Simulation summary

| Compound | Symmetry | Functional | Result |
|---|---|---|---|
| monoclinic AlWTi3 | C2/m | r²SCAN | log moment slope with log volume 3.67; hydrostatic bulk modulus 138 GPa |
| rhombohedral In2Mg15Ca2 | R-3m | r²SCAN | absorption of a small sphere in water (400 to 700 nm) 8.4 μm²/μm³; absorption of a small sphere in water (700 to 1350 nm) 2.3 μm²/μm³ |
| tetragonal SnPd9Mg2 | P4/mmm | r²SCAN | interband ε2 (3 eV) 11; interband ε2 (5 eV) 5.3 |
| monoclinic ZnAgBa2N | P21/m | r2SCAN+rVV10 | resistivity times mean free path along worst axis 61.2 ×10⁻¹⁶ Ω m²; spin polarisation of current 0.0 % |